First-principles data

B2GP-PLYP-D3(BJ)//ωB97X-D3(BJ) run on the gas-phase ion-pair formation e⁻ + PMe2(NiPr2) → PMe2⁻ + NiPr2⁺ (rearranged) + e⁻ (remark: not checked against measurements) finished: reaction threshold energy from thermochemistry at 0 K = 6.96 eV
r2SCAN-D4//ωB97X-D3(BJ) run on metathesis reaction Mo(CH2CHCH2)4 + Zn(C2H5)2 → Mo(CH2CHCH2)3(C2H5) + Zn(CH2CHCH2)(C2H5) in the gas phase (remark: not checked against measurements) finished: ΔH_rxn at 298 K = 42.7 kJ/mol
HSE06 on r2SCAN geometries run on amorphous In-Zn-O with In:Zn = 1:3, In atom (neighbours O at 2.11, 2.15 and 2.26 Å; H at 1.84 and 1.87 Å; nearest metal In at 3.18 Å; 1.74 Å from the defect) at an O vacancy holding two H (charge 0; as two H on metals; the missing O was bonded to 3 In and 1 Zn; nearest metals In at 1.7 Å, Zn at 2.3 Å, In at 2.4 Å, In at 2.7 Å and In at 3.6 Å) (remark: such values missed their lab check, which had only other elements; a learned potential made the glass) finished: C_Q (e²qQ/h) of ¹¹⁵In = 243 MHz, EFG asymmetry parameter η = 0.66
r2SCAN+rVV10 run on clean Ta(110) surface, Si atom (bonded to 3 C and Cl) of intact adsorbed SiMe3Cl, coverage = 0.81/nm2 (remark: at best metastable, as a reacted form is lower) finished: minimum Si–C bond length = 1.84 Å, Si-C bond length (max) = 1.85 Å, silicon–chlorine bond length = 2.25 Å, Δz above the uppermost heavy atom of the adsorbate-free surface = 4.0 Å
binary-encounter-Bethe (BEB) theory on Hartree-Fock orbitals with an ωB97M-V threshold run on gaseous Mn(EtCp)(OH), name: (ethylcyclopentadienyl)(hydroxo)manganese (remark: not checked against measurements; its ionization threshold is unsure) finished: rate coefficient for ionization by electron impact (Maxwell–Boltzmann distribution, k_BT_e = 2 eV) = 7.5e-16 m³/s, rate coefficient for ionization by electron impact (Maxwell–Boltzmann distribution, k_BT_e = 3 eV) = 4.8e-15 m³/s, rate coefficient for ionization by electron impact (Maxwell–Boltzmann distribution, k_BT_e = 5 eV) = 2.8e-14 m³/s, rate coefficient for ionization by electron impact (Maxwell–Boltzmann distribution, k_BT_e = 10 eV) = 1.4e-13 m³/s
RPBE run on Y/β-Mo2N(001) (single adatom, clean surface) (remark: the same calculation in r2SCAN+rVV10 missed its lab check on barriers) finished: lowest hopping diffusion barrier = 0.612 eV
r2SCAN+rVV10 run on (110)-oriented silicon with hydrogen surface termination outside the reaction site, band of the bend of SiH bonded to three Si (2 modes per cell) beside the reacting site before the step SbH3(g) → SbH2* + H* (at two bonded surface atoms (bare Si and bare Si)), cell area 1.3 nm² finished: ω_harm (intensity-weighted mean) = 624 cm^-1, harmonic frequency ω of the deuterated analog (D for H) = 467 cm^-1
r2SCAN+rVV10 run on TiN(111), with a full layer of NH in the places of the next N, reaction N-H* + Ti(OiPr)4 → N-Ti(OiPr)3* + iPrOH (first ligand exchange), 0.93 nm² surface cell finished: zero-point vibrational contribution to ΔE_ads in the pre-reaction state = 0.02 eV, zero-point correction to ΔE_rxn, from the separated reactants to the separated products = 0.02 eV
LAK on r2SCAN geometries run on In-Ga-Zn oxide (amorphous, 1:4:1 metal atomic ratio), Ga atom (bonded to 4 O; to 5 O without the defect; 3.66 Å from the defect) at an O vacancy (charge 0; the missing O was bonded to 3 Ga; nearest metals Ga at 1.4 Å, Ga at 1.7 Å, Ga at 2.0 Å, Ga at 3.3 Å and Ga at 3.7 Å) (remark: such values missed their lab check; a learned potential made the glass; includes a lasting rearrangement of the glass) finished: ⁷¹Ga quadrupolar coupling constant C_Q = 15.8 MHz
HSE06 run on hydrogen interstitial (H_i) in the vicinity of the SiO2–4H-SiC(11-20) interface, 2.2 Å from interface 1 in a-SiO2, bonded to 1 O for q = +1 and to 1 O for q = -1 (remark: one site in one model; one charge is only metastable; includes a wider rearrangement of the stack; the defect moves or rebonds away from this site; the H stays a proton, with its electrons on the stack's own atoms; its depth differs with its charge; this method missed its lab check) finished: defect level (+1/0) above E_V of 4H-SiC = 3.79 eV, ε(+1/0) relative to the conduction band minimum of 4H-SiC, measured downward = -0.65 eV, thermodynamic transition level ε(+1/0) relative to the valence band maximum of amorphous SiO2 = 6.15 eV, thermodynamic transition level (+1/0), energy below the conduction band minimum of amorphous SiO2 = 1.33 eV
RPBE ΔSCF on r2SCAN+rVV10 geometries run on clean Mo(110) surface, C atom (bonded to 2 H, N and C) of intact adsorbed (3-aminopropyl)triethoxysilane, coverage = 0.65/nm2 (remark: not checked against measurements) finished: core-level C 1s binding-energy shift (relative to C bonded to 2 H, N and C in gaseous APTES, after adding the adsorbate-free surface's work function) = -0.22 eV
r2SCAN run on cubic yttrium oxide, oxygen self-interstitial complexed with an aluminum-for-yttrium substitution (O_i–Al_Y), charge +2, C1 symmetry, atom: the defect's O, with 2 O, 1 Al and 1 Y as neighbours finished: largest principal self-force constant with all other atoms frozen = 29.3 eV/Å², intermediate principal value of the onsite force-constant tensor Φ_ii (all other atoms clamped) = 14.6 eV/Å², on-site IFC (softest axis, other atoms fixed) = 7.75 eV/Å²
ωB97M-V/C-PCM//B3LYP-D4 run on aqueous-phase Si–N bond breaking by H3PO4 in silicon nitride modeled by the Si(NH2)2F-NHSiH3 cluster, 6 additional explicit H₂O, etchant at 1 mol L⁻¹, associative reaction path (remark: this method missed its lab check; the change with temperature is unreliable; probably overstates the barrier, as another protonated group would leave first; ωB97M-V's Si-N barriers are far below those from measured etch rates) finished: log10 of the Eyring rate constant per bond (s⁻¹) at 80 °C and 1 M etchant = 6.7, log10 of the Eyring rate constant per bond (s⁻¹) at 160 °C and 1 M etchant = 6.3
PBEsol ΔSCF on HSE06 geometries run on Si3N4/Al0.25Ga0.75N (polar faces), Si atom (bonded to 4 N at 1.65 to 1.86 Å; 3.3 Å from the defect's centre; 5.1 Å into the amorphous Si3N4 from the interface at the metal face (0001) of Al0.25Ga0.75N) at interstitial H (charge +1; 4.7 Å into the amorphous Si3N4 from the interface at the N face (000-1) of Al0.25Ga0.75N) in a stack (remark: atoms' shifts narrowly missed their lab check; one small model of the interface; the frozen core made Si's shifts 12% too large in test molecules) finished: Si 2p core-level shift relative to the same atom in the defect-free structure = 0.36 eV, initial-state term of ΔE_B(Si 2p) relative to the same atom in the defect-free model = 0.37 eV, screening part of the defect-induced Si 2p core-level shift (same atom, with vs. without the defect) = -0.01 eV
r2SCAN+rVV10 run on single Au atom adsorbed on monolayer 1T-HfS2 (remark: this method missed its lab check on barriers; may depend on the cell and k-mesh) finished: lowest hopping diffusion barrier = 0.152 eV
r2SCAN+rVV10 run on polar orthorhombic (Pca21) HfO2 with Ho on 12.5% of the cation sites and compensating vacancies on 3.12% of the O sites, stress-free, one quasi-random Hf28Ho4O62 cell finished: ε_r^S (static, mean) = 21.9, κ along the long axis a (static, fixed strain) = 19.1, ε_22^S (static) = 22.0, low-frequency dielectric constant along [001], the polar axis, at constant strain = 24.7
RPBE//r2SCAN+rVV10 run on delta-ZnCl2 (100), reaction Zn(OH)* + Cl* → Zn vacancy + ZnCl(OH)(g) at a top Zn atom (originally bonded to 4 Cl), 1.82 nm² surface cell (remark: not checked against measurements) finished: desorption energy of the etching product = 1.74 eV
ωB97M-V//ωB97X-D3(BJ) run on the gas-phase dissociation V(OH)(OEt)3⁻ → V(OH)(OEt)2 + OEt⁻ (remark: not checked against measurements) finished: ΔE_diss(0 K) = 3.26 eV
RPBE on rescaled r2SCAN geometries run on Al3 Pt2 (P-3m1), unsupported (0001) film with a thickness of 0.52 nm, made, atomic layers: 5, termination: Al on Pt (both surfaces), as-cut outer layer spacing: 0.97 Å (remark: not checked against measurements) finished: energy per atom relative to the bulk crystal at 0 K = 0.502 eV/atom, excess energy per unit nominal surface area at 0 K = 1.28 J/m2
ωB97X-D3(BJ) run on product complex of the gas-phase protolysis Ir(acac)(CO)2 + HBr → IrBr(CO)2 + Hacac, singlet; Hacac: acetylacetone (enol), acac: acetylacetonate finished: relative entropy at 298 K and 1 bar (vs. separated reactants) = -128.6 J/(mol K), Σq_Hirshfeld (atoms of reactant 1) = 0.14 e
ωB97X-D3(BJ) run on transition state for conversion of GeCl2I2 and HI into GeClI3 and HCl by homogeneous vapor-phase protonolysis, S = 0 pathway finished: length of the forming H–Cl bond = 1.45 Å, forming-bond H-Cl Mayer BO = 0.59
harmonic transition-state theory on r2SCAN+rVV10//rev-vdW-DF2 run on scission of surface-bound CH3C(C)(CH3)NH2 into surface-bound CH3C(C)CH3 and NH2 on W(110) (remark: the same calculation in rev-vdW-DF2 missed its lab check on barriers) finished: log10 k_f(200 °C) in s⁻¹ = 5.4, log10 k_f(300 °C) in s⁻¹ = 6.9, log10 k_f(400 °C) in s⁻¹ = 7.9, log10 of the reverse rate coefficient in s⁻¹ per surface site at 300 °C, for unit coverages of the reacting species = 0.2
PBEsol run on clean Ru(0001) surface, band of the scissor of NH2 bonded to two Ru (2 modes per cell) at the reacting site after the step N2H4 → NH2* + NH2* (N2H4 dissociates at its N-N bond), cell area 1.0 nm² (remark: not checked against measurements; the product may have lower forms) finished: infrared intensity I_⊥ (per cell, field perpendicular to the surface plane) = 62 km/mol
harmonic transition-state theory on r2SCAN+rVV10//rev-vdW-DF2 run on surface reaction MoBr4_ad → MoBr3_ad + Br_ad on Si-terminated Mo3Si(110) in the presence of 7.4 coadsorbed Cl per nm², surface cell area 1.35 nm² (remark: the same calculation in rev-vdW-DF2 missed its lab check on clean surfaces' barriers; the layer rearranges into a higher form than its reference, and a lower one may exist; any barrier to entering the layer is left out; may be too fast, as any rise to the separated fragments isn't counted) finished: decadic logarithm of the reactive sticking coefficient at 300 °C in the absence of blocking by the layer = -1.0